DFT results

Compound & Case & Method & Remark & Core-level C 1s binding-energy shift (relative to C bonded to 3 H and N in gaseous MeNH2, after adding the adsorbate-free surface's work function) [eV] \\
\hline
bare, unpassivated (100) TiN & C atom (bonded to 3 H and N) of intact adsorbed MeNH2, adsorbate coverage of 0.86 per nm² & PBEsol ΔSCF on r2SCAN+rVV10 geometries & not checked against measurements & -1.62 \\